Simulation summary

DFT-HSE06 run on Rb2CdZrO4 (I-4) finished: E_f = -2.10 eV per atom